First-principles data

Zn2InOF5 (P21) by r2SCAN+rVV10 => electrons' distance to the next band at their edge 2.45 eV, holes' least distance to the next band, among the states near their edge 0.28 eV, hole mass in the lightest direction 1.94 mₑ, distance from the holes' edge to the other spin's 0.00 eV, holes' distance to the next band at their edge 0.46 eV